Simulation summary

amorphous HfO2 with 6.7 OH per nm², reaction O-H* + SiMe3(NHSiMe3) → O-SiMe3* + SiMe3(NH2) (SiMe3(NHSiMe3) = hexamethyldisilazane), 1.19 nm² cell by HSE06-D3(BJ)//r²SCAN+rVV10 (remark: not checked against measurements; one patch of a glass that a learned potential made) => reaction energy from the separated reactants to the adsorbed products -1.78 eV, E(separated products) − E(separated reactants) -0.67 eV, reaction energy for desorption of the gaseous product 1.11 eV
pristine Cu(111), reaction Ru(tmm)(CO)3 → Ru(tmm)(CO)2* + CO* (Ru(tmm)(CO)3 = tricarbonyl(trimethylenemethane)ruthenium) at a full inhibitor layer of ethanol (bound by EtOH → C2H5O* + ½ H2; 4.7 per nm²), cell footprint 1.48 nm² by r²SCAN+rVV10 (remark: not checked against measurements; the inhibitors move aside, over an unknown barrier) => reaction energy from the separated reactants to the adsorbed products 0.19 eV
dissociation of Ta((CH3)3CNH2)(NH)* into Ta(NH)* and (CH3)3CNH2* on N-terminated ε-TaN(10-11) by RPBE//rev-vdW-DF2 (remark: this method puts whole depositions too far uphill) => reaction energy at infinite separation of the adsorbed species -0.17 eV
bond scission of adsorbed MoO(CH3)Cl2 that gives MoO(CH3)Cl* and Cl* on molybdenum (110) by RPBE//rev-vdW-DF2 (remark: this method puts whole depositions too far uphill; a bond is so stretched that an adsorbate may be little more than its pieces) => reaction energy at infinite separation of the adsorbed species -0.27 eV